We ran WC on Cu$_{2}$Pd$_{6}$B (space group #225) and found that its E$_{form}$ is -0.13 eV per atom. We ran HSE06 on Lu$_{6}$AsS$_{4}$ (space group #63) (remark: doubtful: it includes the strain energy of another functional's geometry) and found that its E$_{form}$ is -1.73 eV per atom. When Sn$_{3}$TiTeS$_{7}$ (space group #6) is calculated with MACE-MPA-0 (machine-learned potential) (remark: doubtful: it includes the strain energy of another functional's geometry), the E$_{form}$ is -0.53 eV per atom. We ran LDA on Ga$_{3}$Al$_{3}$Ag$_{2}$Fe (space group #189) (remark: doubtful: it includes the strain energy of another functional's geometry) and found that its E$_{form}$ is -0.09 eV per atom. We ran HSE06 on La$_{2}$CaGeO$_{6}$ (space group #148) and found that its E$_{form}$ is -2.99 eV per atom. When Ru$_{2}$LaBaO$_{6}$ (space group #123) is calculated with PBEsol (remark: doubtful), the E$_{form}$ is -2.00 eV per atom. We ran MS-PBEl on Ir$_{2}$Ta$_{3}$Zr$_{3}$ (space group #25) (remark: doubtful: it includes the strain energy of another functional's geometry) and found that its E$_{form}$ is -0.44 eV per atom. When ordered Nb$_{0.75}$Ta$_{0.25}$Ru (space group #123) is calculated with HSE06, the E$_{form}$ is -0.39 eV per atom. When AuHf$_{4}$GeC$_{2}$ (space group #187) is calculated with LDA (remark: doubtful: it includes the strain energy of another functional's geometry), the E$_{form}$ is -0.85 eV per atom. We ran vdW-DF2 on Pb2Hg3SeTe4 (space group Immm) (remark: doubtful: it includes the strain energy of another functional's geometry) and found that its E$_{form}$ is -0.02 eV per atom. We ran rVV10 on Li$_{2}$Ge$_{2}$S$_{3}$ (space group #12) (remark: doubtful: it includes the strain energy of another functional's geometry) and found that its E$_{form}$ is -0.78 eV per atom. We ran rSCAN on ZrTiLa$_{4}$O$_{10}$ (space group #38) (remark: doubtful: it includes the strain energy of another functional's geometry) and found that its E$_{form}$ is -3.65 eV per atom. When Co$_{7}$Ir (space group #225) is calculated with SevenNet-0 (machine-learned potential), the E$_{form}$ is 0.03 eV per atom. We ran r2SCAN+rVV10 on Pd$_{6}$SiC$_{2}$ (space group #174) (remark: doubtful: it includes the strain energy of another functional's geometry) and found that its E$_{form}$ is 0.22 eV per atom. We ran r2SCAN+rVV10 on Au$_{3}$Ta (space group #59) and found that its E$_{form}$ is -0.03 eV per atom. We ran vdW-DF2 on MnNaRbF$_{5}$ (space group #47) (remark: doubtful: it includes the strain energy of another functional's geometry) and found that its E$_{form}$ is -2.98 eV per atom. We ran SevenNet-0 (machine-learned potential) on Cs3H2F (space group Cmcm) and found that its E$_{form}$ is -0.98 eV per atom. In experiments on InAsO4 (phase not stated), the formation enthalpy is -1.69 eV/atom (298 K). We ran r²SCAN on InAsO$_{4}$ (space group #20) and found that its E$_{form}$ is -1.51 eV per atom. We ran PBEsol on Hg$_{3}$CdSe$_{2}$Te$_{2}$ (space group #35) and found that its E$_{form}$ is -0.23 eV per atom. When In$_{4}$NAsBi$_{2}$ (space group #156) is calculated with BEEF-vdW (remark: doubtful: it includes the strain energy of another functional's geometry), the E$_{form}$ is 0.27 eV per atom. When Zr4C (space group Pm-3m) is calculated with PBEsol, the E$_{form}$ is -0.28 eV per atom. We ran rVV10 on MoTiS$_{3}$Se (space group #160) and found that its E$_{form}$ is -1.03 eV per atom. We ran LDA on Sn$_{2}$InAu$_{9}$ (space group #187) (remark: doubtful: it includes the strain energy of another functional's geometry) and found that its E$_{form}$ is 0.04 eV per atom. We ran PBEsol on V$_{2}$Ti$_{2}$C$_{3}$ (space group #12) and found that its E$_{form}$ is -0.78 eV per atom.